DFT results

Mg3Hg2ZnTe6 [P3m1] | rVV10+SOC | E_form -0.5 eV atom⁻¹
IrCu5 [R-3m] | MACE-MPA-0 (machine-learned potential) | E_form 0.4 eV atom⁻¹
LaAl2GaO6 [R3] | MACE-MPA-0 (machine-learned potential) | E_form -2.9 eV atom⁻¹
ZrSnS3Se [P3m1] | r²SCAN (remark: doubtful: it includes the strain energy of another functional's geometry) | E_form -1.1 eV atom⁻¹
cadmium pyrovanadate (Cd2V2O7) [Fd-3m] | TPSS (remark: doubtful: it includes the strain energy of another functional's geometry) | E_form -1.8 eV atom⁻¹
Cu3SbTe4 [Pm-3m] | rSCAN (remark: doubtful: it includes the strain energy of another functional's geometry) | E_form 0.3 eV atom⁻¹
In6N5P [P3m1] | PBE+D3 (remark: doubtful: it includes the strain energy of another functional's geometry) | E_form 0.1 eV atom⁻¹
AuLiTe4 [P2/c] | r²SCAN | E_form -0.3 eV atom⁻¹